DFT results

Calculations on tetragonal LiVO₂ [I4₁/amd] with PBE yield a V/N of 8.8 Å³ per atom.
With PBE, we obtain for tetragonal Na₂CuInP₂ [P4̄m2] a bulk modulus K of 43 GPa.